Calculations on gaseous MnCp(OH)⁻ (quintet, anion of: (cyclopentadienyl)(hydroxo)manganese) with ωB97M-V//ωB97X-D3(BJ) yield an E_el(septet) − E_el(quintet) of 0.48 eV.

With ωB97M-V//ωB97X-D3(BJ), we obtain for gaseous FeCl3⁺ (quintet, cation of: iron trichloride) (remark: a ground state's spin is unsure; spin-contaminated) an E_el(septet) − E_el(quintet) of 0.02 eV.